| Crystal | Symmetry | Functional | Result |
|---|---|---|---|
| Pb2PuCl8 | C2/m | r2SCAN+rVV10 | electron density of states mass 16 m_e; effective density of conduction states at 300 K 1.6e+21 per cm³; distance to the next conduction band of its spin 0.24 eV; distance to the conduction bottom of the other spin 1.04 eV; hole mass 3.9 m_e; hole density of states mass 5.9 m_e |
| K₃PoF | No. 221 | r2SCAN+rVV10 | electron density of states mass 0.25 m_e; effective density of conduction states at 300 K 3e+18 per cm³; distance to the next conduction band 1.07 eV; hole mass 1.1 m_e; hole density of states mass 3.2 m_e; effective density of valence states at 300 K 1.4e+20 per cm³ |
| Cs₃Ag₂PuCl₈ | No. 12 | r2SCAN+rVV10 | electron density of states mass 7.7 m_e; effective density of conduction states at 300 K 5.4e+20 per cm³; distance to the next conduction band of its spin 0.09 eV; distance to the conduction bottom of the other spin 1.58 eV; hole density of states mass 20 m_e; effective density of valence states at 300 K 2.2e+21 per cm³ |
| C₁₂H₈N₄NiO₂ | No. 14 | r2SCAN+rVV10 | electron density of states mass 5.5 m_e; effective density of conduction states at 300 K 3.2e+20 per cm³; distance to the next conduction band of its spin 0.00 eV; hole mass 5.9 m_e; hole density of states mass 6.7 m_e; effective density of valence states at 300 K 4.3e+20 per cm³ |
| SrZnF₄ | No. 14 | DFT-r2SCAN | electron density of states mass 0.54 m_e; effective density of conduction states at 300 K 9.9e+18 per cm³; distance to the next conduction band 3.14 eV; hole mass 4.8 m_e; hole density of states mass 4.9 m_e; effective density of valence states at 300 K 2.7e+20 per cm³ |
| AgTe3I | Pmna | r2SCAN+rVV10 | electron density of states mass 1.0 m_e; effective density of conduction states at 300 K 2.5e+19 per cm³; distance to the next conduction band 0.00 eV; hole mass 1.1 m_e; hole density of states mass 1.4 m_e; effective density of valence states at 300 K 4.1e+19 per cm³ |
| K₄CeSm₃S₈ | No. 166 | r2SCAN+rVV10 | electron density of states mass 0.87 m_e; effective density of conduction states at 300 K 2.1e+19 per cm³; distance to the next conduction band of its spin 0.00 eV; distance to the conduction bottom of the other spin 0.03 eV; hole density of states mass 17 m_e; effective density of valence states at 300 K 1.7e+21 per cm³ |
| Pb₂PtNpO₆ | No. 12 | DFT-r2SCAN | electron density of states mass 4.8 m_e; effective density of conduction states at 300 K 2.6e+20 per cm³; distance to the next conduction band of its spin 0.22 eV; hole mass 2.2 m_e; hole density of states mass 3.5 m_e; effective density of valence states at 300 K 1.6e+20 per cm³ |
| Ag₂In₂GeS₆ | No. 9 | DFT-r2SCAN | electron density of states mass 0.25 m_e; effective density of conduction states at 300 K 3.1e+18 per cm³; distance to the next conduction band 0.72 eV; hole mass 1.5 m_e; hole density of states mass 1.4 m_e; effective density of valence states at 300 K 4.4e+19 per cm³ |
| C₂₈H₄₆Mn | No. 2 | r2SCAN+rVV10 | electron density of states mass 14 m_e; effective density of conduction states at 300 K 1.3e+21 per cm³; distance to the next conduction band of its spin 1.78 eV; distance to the conduction bottom of the other spin 1.28 eV; hole density of states mass 12 m_e; effective density of valence states at 300 K 1.1e+21 per cm³ |
| Sm₅Tb₃N₈ | No. 166 | DFT-r2SCAN | electron density of states mass 0.42 m_e; effective density of conduction states at 300 K 6.7e+18 per cm³; distance to the next conduction band 0.00 eV; hole mass 0.45 m_e; hole density of states mass 1.1 m_e; effective density of valence states at 300 K 3e+19 per cm³ |
| Sr₂LaMoO₆ | No. 12 | r2SCAN+U | electron density of states mass 2.3 m_e; effective density of conduction states at 300 K 8.9e+19 per cm³; distance to the next conduction band of its spin 0.15 eV; hole mass 7.2 m_e; hole density of states mass 9.3 m_e; effective density of valence states at 300 K 7.1e+20 per cm³ |